Computed values

## H1 Se1 Y1 in P6̄m2
r2SCAN results
phonon contribution to the Helmholtz free energy (T = 50 K): 82 meV per atom
phonon contribution to the Helmholtz free energy (T = 100 K): 80 meV per atom
phonon contribution to the Helmholtz free energy (T = 200 K): 67 meV per atom
phonon contribution to the Helmholtz free energy (T = 298 K): 48 meV per atom
phonon contribution to the Helmholtz free energy (T = 600 K): -46 meV per atom
phonon contribution to the Helmholtz free energy (T = 1000 K): -223 meV per atom